[r2SCAN] orthorhombic Al₃B₅As₈ (space group No. 25): computed bandgap energy = 0.85 eV
[revPBE] Re2V2S7Se (space group Pm): electronic DOS in a window of about ±0.4 eV centered on the Fermi energy = 0.539 states/eV per atom
[PBE+D3(BJ)] t-Te, at 1 gigapascals: unit-cell parameter a = 4.253 angstrom, lattice constant c = 5.958 angstrom, volumetric mass density = 6.812 g/cc; vs expt.: Te (hexagonal (trigonal symmetry), P3121) at ambient pressure: a = 4.45, c = 5.91 Å; Te (hexagonal-rhombohedral, metallic, P3121) at ambient pressure: density = 6.24 g/cm³
[r2SCAN] tetragonal Sr₂TiNbO₆ (space group No. 123): volume per atom = 12.6 A^3/atom